First-principles data

When the strontium-strontium pair (SrHf–SrHf) in HfO2 (space group No. 29) (charge 0, spin 1, about C1 symmetry, nucleus: O with 3 Hf at 2.12 to 2.22 Å and 1 O at 2.23 Å, 5.15 Å from the atom with the most spin) is calculated with DD-PBE0 on HSE06 geometries (remark: the electron may be partly the host's own), the isotropic hyperfine parameter a for ¹⁷O is -28.2 MHz, the ¹⁷O dipolar hyperfine coupling T (A∥ = a_iso + 2T) is -36.6 MHz, the quadrupolar coupling constant χ of oxygen-17 is -6.07 MHz and the site spin magnetisation (Voronoi-cell integration) is 0.451 electrons.